DFT results

We ran GGA-PBEsol on the (11-20) surface plane of rhombohedral Al₂PSb (space group R3m, rhombohedral) (t_film = 18.5 Å) and found that its surface energy is 0.6 J/m2.